Simulation summary

GGA-PBEsol run on Sc3Te2S2 (C2/m), (110) surface, 10.7 Å film finished: N(E) within ~0.2 eV of EF = 0.267 states/eV per atom